formula	case	functional	height of C above the clean surface's top atoms [Å]	distance from C to the nearest Pd [Å]	Bader charge of C [e]
carbon interstitial in the subsurface region of Pd(100)	1.6 C/nm², most stable site at a depth of 2.15–4.3 Å	rev-vdW-DF2	-3.81	2.02	-0.30